formula  space group  system  method  remark  result
monoclinic HfO2  P21/c  N on O's site next to Nb on Hf's site, charge +1, spin 1/2, on the O site with 3 Hf at a mean 2.08 Å, about C1 symmetry, nucleus: O with 3 Hf at 2.04 to 2.13 Å, 2.79 Å from the atom with the most spin  HSE06  this charge is never the stable one; the sign means little, as η is near 1  quadrupole coupling eQVzz/h of ¹⁷O 0.62 MHz; field-gradient asymmetry η 0.92
corundum (Al$_2$O$_3$)  -  gallium substituting for aluminum next to magnesium substituting for aluminum, charge +1, spin 1, about C1 symmetry, nucleus: O with 3 Al at 1.83 to 1.92 Å and 1 Mg at 1.96 Å, 4.24 Å from the atom with the most spin  PBEsol on HSE06 geometries  the sign means little, as η is near 1  quadrupole coupling eQVzz/h of ¹⁷O 1.53 MHz
baddeleyite (ZrO$_2$)  -  nitrogen substituting for oxygen next to niobium substituting for zirconium, charge -1, spin 1/2, on the O site with 4 Zr at a mean 2.21 Å, about C1 symmetry, nucleus: O with 2 Zr at 2.03 to 2.07 Å and 1 Nb at 2.12 Å, 2.12 Å from the atom with the most spin  r2SCAN on HSE06 geometries  -  quadrupole coupling eQVzz/h of ¹⁷O 0.93 MHz; net spin on the atom (in its Voronoi cell) 0.019 electrons
monoclinic InGaZnO$_4$  P2/m  nitrogen substituting for oxygen next to nitrogen substituting for oxygen, Ga and Zn ordered in rows, charge -1, spin 1/2, on the O site with 2 Ga and 2 Zn at a mean 2.03 Å and the O site with 2 Ga and 2 Zn at a mean 2.03 Å, about C1 symmetry, nucleus: O with 2 Ga at 1.87 to 2.19 Å and 2 Zn at 1.97 Å, 2.77 Å from the atom with the most spin  DD-PBE0 on HSE06 geometries  the sign means little, as η is near 1  quadrupole coupling eQVzz/h of ¹⁷O -2.80 MHz
low quartz (SiO$_2$)  -  hafnium substituting for silicon next to magnesium substituting for silicon, charge -1, spin 1/2, about C1 symmetry, nucleus: O with 1 Hf at 2.01 Å and 1 Mg at 2.03 Å, with the most spin  r2SCAN on HSE06 geometries  HSE06, which gave the structure, may spread the hole too far  quadrupole coupling eQVzz/h of ¹⁷O -13.3 MHz; net spin on the atom (in its Voronoi cell) 0.739 electrons
ordered Hf$_{0.5}$Zr$_{0.5}$O$_2$  Pc  aluminum substituting for hafnium next to carbon substituting for oxygen, polar orthorhombic phase, Hf and Zr in alternate (001) planes, charge 0, spin 1/2, on the O site with 2 Hf and 1 Zr at a mean 2.11 Å, about C1 symmetry, nucleus: O with 1 C at 1.47 Å, 1 Hf at 2.11 Å and 2 Zr at 2.25 to 2.78 Å, 1.47 Å from the atom with the most spin  r2SCAN on HSE06 geometries  -  quadrupole coupling eQVzz/h of ¹⁷O -7.20 MHz; net spin on the atom (in its Voronoi cell) 0.067 electrons